Simulation summary

HCl on Si-terminated tetragonal MoSi2(112) at an initial Si adatom coverage of 4.8 × 10¹⁴ cm⁻², 1.24 nm² cell; rev-vdW-DF2; intramolecular Cl–H bond length of the adsorbed species 1.32 angstrom
HCl* on CO-precovered Ir(111), 5.8 CO nm⁻², 1.03 nm² cell; rev-vdW-DF2; intramolecular Cl–H bond length of the adsorbed species 1.30 angstrom